Within r2SCAN meta-GGA, W on Ga's site with added H near the interface of amorphous SiO2 on amorphous InGaZnO4 (2.7 Å into the amorphous InGaZnO4 from interface 1) (remark: one site in one model; one charge is only metastable; the glass itself may hold the carrier; the passivant doesn't stay bonded at the defect; includes a wider rearrangement of the stack; an unsure charge correction; its depth differs with its charge; the same calculation in HSE06 missed its lab check) is found to have an ε(+4/+2) − E_VBM, a-InGaZnO4 of 2.26 eV and an ε(+4/+1) − E_VBM, a-InGaZnO4 of 2.18 eV.

an O vacancy with added 2 H near the interface of amorphous Al2O3 on amorphous InGaZnO4 (1.6 Å into the amorphous InGaZnO4 from interface 2) was studied in TASK (remark: one site in one model; a metastable level in HSE06; the passivant doesn't stay bonded at the defect; the same calculation in HSE06 missed its lab check), where its ε(+1/0) − E_VBM, a-InGaZnO4 equals 1.35 eV.